Computed values

crystal  symmetry  theory  remark  result
rhombohedral MnMg₃Se₂Te₂  R3m  TM  not the ground state  net spin moment 0.6 Bohr magnetons per atom
trigonal Ti₆CN₅  P3̄m1  DFT (PBEsol)  -  compression modulus 295 GPa